Simulation summary

- amorphous InGaO_x (In/Ga = 1/1), O atom (bonded to 4 In and 1 Ga; 2.93 Å from the defect) at an O vacancy holding one H (charge -1; as H on metal; the missing O was bonded to 4 In; nearest metals In at 2.0 Å, In at 2.1 Å, In at 2.3 Å, In at 2.4 Å and In at 3.8 Å): DFT-r2SCAN (remark: such values missed their lab check; a learned potential made the glass; it may ionize in a larger cell; metals trap two of the electrons, and in HSE06 such forms are almost never as stable as charge +1; the sign means little, as η is near 1) ¹⁷O C_Q 1.84 MHz, electric field gradient asymmetry parameter 0.97
- aqueous SiH(OH)2-GeH3 + NH2O⁻ reaction (Si–Ge cleavage, SiGe cluster model), explicit solvation by 3 further H2O, 1 mol dm⁻³ etchant, by an associative mechanism: ωB97M-V/SMD//B3LYP-D4 (remark: this method missed its lab check) G_rel of the reactant complex (RC) at 25 °C, with the infinitely separated reactants set to zero -27.9 kJ/mol, G(TS1) − G(separated reactants) for Si–O formation at 25 °C 13.6 kJ/mol, Gibbs energy change from the separated reactants to the first intermediate (adduct) at 25 °C -13.0 kJ/mol, free energy of the second transition state (Si–Ge bond breaking) relative to the isolated reactants at 25 °C -9.6 kJ/mol, Gibbs free energy change at 25 °C from the separated reactants to the second intermediate, with the bond broken and a new group bonded to the central atom -48.1 kJ/mol, ΔG(separated reactants → H-transfer TS3) at 25 °C -32.8 kJ/mol
- zircon-type ZrSiO4, substitutional P on the Si site next to substitutional N on the O site, charge +1, spin 1/2, about Cs symmetry, nucleus: Zr with 7 O at 2.09 to 2.30 Å and 1 N at 2.26 Å, 2.26 Å from the atom with the most spin: PBEsol on HSE06 geometries (remark: the isotropic part lacks core polarization) b(⁹¹Zr) (axial hf coupling, A∥ = a + 2b) 0.73 MHz
- reaction Cu(acac)2* → Cu(CH3C(O)CHC(CH2)O)(acac)* + H* on Al/Cu-terminated θ-CuAl2(101), acac: acetylacetonate: rev-vdW-DF2 (remark: it probably has a faster way to split) stretched C-H bond length in the TS geometry (bond breaking) 1.75 Å, ν_imag of the transition state (magnitude, slab frozen) 654 cm^-1, net Bader charge on the adsorbate in the activated complex -2.78 e, E_ZPE(TS) − E_ZPE(IS) -0.16 eV
- the reaction Si2H6* → SiH3SiH2* + H* on Si-terminated tetragonal WSi2(112) precovered with 16.9 F per nm², 1.24 nm² cell: optB88-vdW//rev-vdW-DF2 (remark: the same calculation in rev-vdW-DF2 missed its lab check on clean surfaces' barriers; the layer has a lower arrangement that the search missed; the surface itself rearranges; counts from the reactant's rearranged layer; the top may be too high, as its layer is in a higher form than the reactant's; may include a further rebuilding of the surface) transition-state energy relative to the gas-phase reactant 1.15 eV
- N2 O1 Si2, PKA on the O sublattice, sinoite lattice with c < b < a, 2-fold Si-coordinated site, cell size 200 atoms, temperature 0 K, [-0.39 1 -0.21] knock-on, 48° off the vector to a bonded neighbour, N atom 2.6 Å ahead with a lateral offset of 0.6 Å: r2SCAN molecular dynamics (remark: this method missed its lab check in oxides; from the kinematics of one head-on collision with a free atom) minimum incident H ion energy to transfer the threshold displacement energy (any surviving defect) 96.8 eV, minimum incident He ion energy to transfer the threshold displacement energy (any surviving defect) 33.7 eV, minimum incident B ion energy to transfer the threshold displacement energy (any surviving defect) 22.4 eV, minimum incident F ion energy to transfer the threshold displacement energy (any surviving defect) 21.8 eV, minimum incident Ar ion energy to transfer the threshold displacement energy (any surviving defect) 26.4 eV, minimum incident As ion energy to transfer the threshold displacement energy (any surviving defect) 37.2 eV
- atomic O overlayer on CoSi2(110) with mixed Co/Si termination, O coverage of 9.9 atoms/nm²: r2SCAN+rVV10 on rescaled rev-vdW-DF2 geometries (remark: the same calculation in rev-vdW-DF2 missed its lab check on pure metals) ⟨E_ads⟩ per O, reference H2O(g) − H2(g), negative if exothermic -1.38 eV
- H_i in a-In-Ga-Zn-O (In:Ga:Zn = 5:1:6), 162-atom supercell, sample 1: HSE06 + transition-state theory with r2SCAN prefactors (remark: a learned potential made the glass; the activation energy is too high, to judge by measurements) log10 D0 (cm²/s), q = +1, 100–400 °C -0.9
- low-density a-SiO2, reaction Si-O + H2 → Si-H + H-O of one molecule with one Si-O bond, attack at the Si of one SiO4 unit, 1.64 Å bond picked for low final-state energy, leaving O shared by 2 Si with a bridging angle of 134°: r2SCAN+rVV10 (remark: the glass is a bond-switching model) ΔZPE of the pre-reaction complex (vs. free molecule + bare glass) 0.04 eV, zero-point vibrational energy (ZPVE) correction to the saddle-point energy relative to the free molecule and the gas-free glass 0.12 eV, ZPE(products) − ZPE(free reactant molecule) − ZPE(empty glass) 0.25 eV
- aminated monoclinic-phase HfO2(001) surface with 3.8 nm⁻² bridging NH2 plus 3.8 nm⁻² bridging OH, band of the O-H stretch of hydrogen-bonded OH bonded to two Hf and Mo (one mode per cell) at the reacting site after the step N-H* + MoO2Cl2 → N-MoO2Cl* + HCl, cell area 1.1 nm²: DFT-PBEsol (remark: the product may have lower forms) average interatomic distance in the bonds that stretch 0.986 Å
- Co(iPr-amd)2 adsorbed on Co/Si-terminated CoSi(100) precovered with 10.2 H per nm², 1.56 nm² cell, iPr-amd: N,N'-diisopropylacetamidinate: RPBE//rev-vdW-DF2 (remark: the same calculation in rev-vdW-DF2 missed its lab check on clean surfaces; close to its periodic image, so may depend on the cell's size; may be bound too weakly, as this method favours another spin) adsorption energy E_ads (negative = bound) 2.20 eV, E_ads − E_ads(clean surface), positive if weaker 2.45 eV
- TiN(111), with a full layer of NH in the places of the next N, reaction N-H* + Hf(NEtMe)4 → N-Hf(NEtMe)3* + HNEtMe (first ligand exchange), 0.93 nm² cell: RPBE//r2SCAN+rVV10 (remark: r2SCAN+rVV10 missed its lab check on barriers; crowded by its periodic images) activation barrier relative to the adsorbed state 2.12 eV, apparent barrier referenced to separated reactants 2.89 eV, reverse reaction barrier relative to the adsorbed product state -0.32 eV
- cubic Y2O3 (space group Ia-3), substitutional Co on the Y site, charge -2, spin 1, on the Y site with 6 O at a mean 2.28 Å, about C1 symmetry, nucleus: O with 1 Co at 2.01 Å and 3 Y at 2.23 to 2.30 Å, 2.01 Å from the atom with the most spin: DFT-HSE06 site-projected net spin of p character (PAW sphere) 0.010 electrons
- SiH3SiH2SiH2 adsorbed on Si-terminated IrSi(011) (axes b < a < c) carrying 7.6 preadsorbed Si per nm², surface cell area 1.57 nm²: rev-vdW-DF2 q_ads (Bader) 0.07 e, work function change upon adsorption, ΔΦ -0.07 eV, harmonic ν_max of the adsorbate 2143 cm^-1
- surface reaction Al(Me-amd)* ⟶ Al* + Me-amd* on a Co(0001) slab, Me-amd: N,N'-dimethylacetamidinate: harmonic transition-state theory on optB88-vdW//rev-vdW-DF2 (remark: the same calculation in rev-vdW-DF2 missed its lab check on barriers) log10 of the forward rate constant in s⁻¹ at 200 °C -0.3, log10 of the forward rate constant in s⁻¹ at 300 °C 1.6, log10 of the forward rate constant in s⁻¹ at 400 °C 2.9, log10 of the reverse rate constant in s⁻¹ at 300 °C, per site at unit coverages 10.8
- surface reaction TiBr4(ads) → TiBr3(ads) + Br(ads) on C49-TiSi2(021) with Si termination (lattice parameters a < c < b): r2SCAN+rVV10//rev-vdW-DF2 (remark: the same calculation in rev-vdW-DF2 missed its lab check; an adsorbed state has a lower form, perhaps behind a barrier; DFT didn't follow the whole path) Ea from the adsorbed reactant 0.05 eV
- amorphous HfO2 between Pt(111) electrodes, Hf atom (bonded to 5 O at 2.03 to 2.12 Å and 2 Pt at 2.95 to 3.15 Å; 4.2 Å from the defect's centre; 2.7 Å into the amorphous HfO2 from the electrode's outer plane) at H on O's site (1.9 Å into the amorphous HfO2 from the electrode's outer plane) in a stack: r2SCAN ΔSCF (remark: atoms' shifts narrowly missed their lab check; one small model of the interface; the stack has a lower, rebuilt form; includes a wider rearrangement of the stack; atoms move off their sites; the shift's zero is unsure by a few tenths of an eV; the frozen core made Hf's shifts 21% too large in test molecules) ΔEB(Hf 4f) relative to the mean EB 3 to 5.5 Å from the metal in amorphous HfO2 without the defect -0.36 eV
- aqueous-phase rupture of the Ge–H bond of GeH3-H by the OH⁻ anion, with the N(CH3)4⁺ cation, 1 M pre-complexed etchant, +3 explicit H2O, associative route: PBE0-D3(BJ)/SMD//B3LYP-D4 (remark: this method missed its lab check; the vibrations don't confirm a saddle) G(TS1) − G(separated reactants) for Ge–O formation at 25 °C 103.5 kJ/mol
- amorphous GaZnO_x (Ga/Zn = 1/2), Ga atom (neighbours O at 1.83, 1.83 and 1.84 Å; nearest metal Zn at 2.91 Å; 1.91 Å from the defect) at an O vacancy (charge +1; the missing O was bonded to 3 Ga and 1 Zn; nearest metals Ga at 1.7 Å, Ga at 1.9 Å, Ga at 2.3 Å, Zn at 2.4 Å and Ga at 3.1 Å): DFT-r2SCAN (remark: a learned potential made the glass; this form is never the stable one in HSE06) integrated s spin density within the atom's PAW sphere 0.022 electrons, spin-up minus spin-down p occupancy of the atom's PAW sphere 0.052 electrons, local d spin magnetization in the PAW sphere 0.014 electrons
- beta-Si3N4, substitutional Hf on the Si site next to substitutional C on the Si site, charge -1, spin 1/2, about Cs symmetry, nucleus: N with 1 C at 1.46 Å and 2 Si at 1.74 to 1.78 Å, 1.46 Å from the atom with the most spin, mean of 2 alike: DFT-HSE06 smallest-magnitude principal value of the ¹⁴N hyperfine tensor -1.65 MHz, nitrogen-14 hyperfine interaction tensor eigenvalue with the middle absolute value -2.02 MHz, largest-magnitude principal component of the nitrogen-14 hyperfine interaction 7.16 MHz, core-polarization contribution to the ¹⁴N isotropic hyperfine coupling constant -1.67 MHz
- monoclinic Ga2O3, substitutional Li on the Ga site next to substitutional Cl on the O site, charge 0, spin 1/2, on the Ga site with 4 O at a mean 1.84 Å and the O site with 3 Ga at a mean 1.91 Å, about C1 symmetry, nucleus: Ga with 6 O at 1.92 to 2.08 Å, 2.0 Å from the atom with the most spin: r2SCAN on HSE06 geometries (remark: the isotropic part lacks core polarization; in a test radical the isotropic part was over 25% off the all-electron value) isotropic hyperfine parameter a(⁶⁹Ga) -57.6 MHz, anisotropic part (A∥ − a_iso)/2 of the ⁶⁹Ga hyperfine interaction -0.53 MHz
- hydroxylated monoclinic-phase ZrO2 (-111), bridging OH site density 4.5 per nm², reaction O-H* + AlMe2Cl → O-AlMeCl* + CH4 (first ligand exchange), 1.33 nm² surface cell: RPBE//r2SCAN+rVV10 (remark: r2SCAN+rVV10 missed its lab check on barriers; a lower path may exist) activation barrier relative to the adsorbed state 0.89 eV
- amorphous oxide with a metal composition of In:Ga:Zn = 3:1:1, O atom (bonded to 3 In; 3.17 Å from the defect) at interstitial H (charge -1; as a hydroxyl; nearest metals Zn at 2.5 Å, Ga at 2.7 Å, In at 2.7 Å, Zn at 2.7 Å and In at 2.9 Å): DFT-r2SCAN (remark: not checked against measurements; a learned potential made the glass; it may ionize in a larger cell; metals trap two of the electrons, and in HSE06 such forms are almost never as stable as charge +1; without the cell's charged background, about 0.2 eV higher per unit of positive charge; with the core hole its sign may differ) O 1s binding energy shift without final-state effects, relative to the O average in the defect-free film -0.13 eV, initial-state O 1s core-level binding energy shift relative to the same atom in the defect-free structure 0.17 eV
- amorphous oxide with a metal composition of In:Ga:Zn = 2:1:3, Ga atom (bonded to 4 O; 2.93 Å from the defect) at an O vacancy holding one H (charge +1; as H on metal; the missing O was bonded to 1 Ga and 3 Zn; nearest metals Zn at 1.8 Å, Zn at 2.0 Å, Zn at 2.3 Å, Ga at 2.9 Å and Zn at 3.4 Å): DFT-r2SCAN (remark: such values missed their lab check; a learned potential made the glass; the sign means little, as η is near 1) C_Q(⁷¹Ga) -15.9 MHz, electric field gradient asymmetry parameter 0.95